reaction YOF⁺(g) → YF(g) + O⁺(g)
functional: ωB97M-V//ωB97X-D3(BJ)
remark: not checked against measurements
D(0 K): 11.40 eV

OH-terminated α-cristobalite SiO2(101), 4.9 single SiOH/nm², reaction O-AlMe2* + H2O + H2O → O-AlMe(OH)* + CH4 + H2O (co-reactant's ligand exchange; following O-H* + AlMe3 → O-AlMe2* + CH4; the grafted Al is bonded to one O and one OH of the surface), in-plane supercell area 1.63 nm²
functional: HSE06-D3(BJ)//r²SCAN+rVV10
remark: not checked against measurements
overall reaction energy, from separated reactants to separated products: -1.53 eV
reaction energy ΔE, separated reactants → separated products, at the most favorable site found: -1.78 eV
energy of reaction from isolated reactants to adsorbed products, before any product desorbs: -2.15 eV
energy required to desorb both gaseous products: 0.62 eV